Calculated properties

A surface Ga atom (bonded to 3 O, and to N of the adsorbate; 1.1 Å below the adsorbate-free surface's top heavy atom) beside the adsorbed product of the step O-H* + O-Hf(NMe2)3* → (O)2Hf(NMe2)2* + HNMe2 (earlier: Hf(NMe2)4 binds at O-H and loses NMe2 as HNMe2) on InGaZnO₄ (amorphous, 6.9 surface OH per nm²) (0.86 nm⁻² coverage) was studied in r2SCAN ΔSCF on r2SCAN+rVV10 geometries (remark: its lab check passed, but had no case like this; one small patch, and a learned potential made the glass; the surface is metastable, as it has a lower form; its calibration, in a metal, may not carry over; the product may have lower forms), where its core-level Ga 2p3/2 binding energy (from the vacuum level of the adsorbate-free surface, calibrated to one measured line) equals 1122.09 eV.